DFT results

crystal; space group; system; measured; theory; remark; result
ordered ZrSn0.5Si0.5O4; I-4m2; -; -; DFT-PBE; -; "cell parameter a 6.803 angstrom; unit cell dimension c 6.438 angstrom; ρ 5.096 g cm⁻³; mean nearest-neighbour distance 1.857 angstrom; avg. distance from Zr to its 4 NNs 2.157 angstrom"
hcp Ag; P63/mmc; (0001) surface, 9.6 Å film; Ag (Fm-3m): work function = 4.7 eV (clean surface); AM05; -; E_vac − EF 4.49 eV
ordered In0.75Al0.25N; Pm; neutral indium-site vacancy (site 2 of 3), calculated in a cell of 32 atoms; -; HSE06@PBE; -; "theoretical maximum gap around the Fermi energy 0.527 eV; theoretical gap between the highest occupied and lowest unoccupied levels 0.527 eV; total spin magnetic moment of the cell 3 μ_B; largest on-site spin moment 0.239 μ_B"
alpha-cristobalite-like CO2; P41212; -; -; PBE+D4; -; theoretical Eg^dir 6.765 eV
orthorhombic PtSi; Pnma; (100) surface, 11.2 Å film; -; DFT-PBEsol; -; specific surface energy 1.76 J/m^2
ordered Sn0.25Si0.75O2; Immm; neutral oxygen-site vacancy (site 2 of 3), 36-atom supercell, elemental reference states; -; DFT-r2SCAN; -; formation energy 4.19 eV
B32 AlLi (110) surface; -; slab thickness = 11.2 Å; -; r2SCAN+D3(BJ); -; E_vac − EF 4.10 eV
platinum sulfide PtS2; P-3m1; two-dimensional structure, 4-layer; -; DFT (LDA); -; electron effective mass m* 0.35 m_e
HgPb3SeTe3; Amm2; -; -; DFT-PBEsol; -; average volume per atom 31.8 Å³ per atom
Ge5Si7; P3m1; aluminum substituting for germanium (site 5 of 5), 5% Al-doped; -; PBE0; -; "theoretical maximum gap around the Fermi energy 0.557 eV; theoretical gap between the highest occupied and lowest unoccupied levels 0.000 eV"
MoReSe2S2; -; sheet; -; DFT-r2SCAN; -; theoretical E_gap 0.00 eV
ordered Cd0.5Hg0.5S0.5Se0.5 (11-20) surface; R3m; slab thickness = 8.5 Å; -; HSE03; -; ionization energy 6.05 eV
Sr2H3I; P-3m1; Te substituting for I, 1 in 4; -; PBE+D3; -; "theoretical maximum gap around the Fermi energy 2.179 eV; theoretical gap between the highest occupied and lowest unoccupied levels 0.000 eV"
In3AsP2 (110) surface; P4mm; slab thickness = 5.6 Å; -; PET-OMat-S (machine-learned potential); -; specific surface energy 0.28 J/m^2
rock-salt YbS; -; -; -; PET-OMat-S (machine-learned potential); -; maximum phonon frequency at Γ (simulation cell) 279.6 cm^-1
delafossite GaCuO2; R-3m; neutral gallium-site vacancy, 28-atom supercell, elemental reference states; -; PBEsol+D3(BJ)-ATM; -; formation energy 6.38 eV
ordered Sn0.5Ge0.25Si0.25; P3m1; neutral tin-on-germanium antisite defect (next to 1 Ge and 3 Sn), calculated in a cell of 32 atoms; -; DFT (LDA); -; density of states N(E) averaged over approximately EF ± 0.4 eV 0.151 states/eV per atom
magnesium cadmium mercury telluride MgCdHgTe3; C222; -; -; DFT-PBEsol; -; average volume per atom 34.1 Å³ per atom
copper zinc selenide CuZnSe2; R3m; (11-20) surface plane, slab thickness = 5.8 Å; -; PET-OMAD-S (machine-learned potential); -; specific surface energy 0.46 J/m^2
CoCu2 intermetallic; P-3m1; (0001) surface plane, slab thickness = 12.7 Å; -; WC; doubtful: it includes the strain energy of another functional's geometry; specific surface energy 1.72 J/m^2
titanium platinum silicide TiPtSi; Pnma; -; -; PET-OMat-S (machine-learned potential); -; average volume per atom 15.0 Å³ per atom
ordered InSe0.5S0.5; P-3m1; two-dimensional structure, 4-layer; -; vdW-DF-cx; -; ionization energy 5.66 eV
titanium ruthenium oxide TiRuO4; Cmmm; (010) surface plane, slab thickness = 10.0 Å; -; DFT-r2SCAN; -; "density of states N(E) averaged over approximately EF ± 0.2 eV 0.261 states/eV per atom; spin polarization near the Fermi level -89.81 %; largest on-site spin moment 1.175 μ_B"
Mg2ZnO3; Immm; -; -; DFT-HSE06; -; "theoretical maximum gap around the Fermi energy 4.698 eV; theoretical gap between the highest occupied and lowest unoccupied levels 4.698 eV"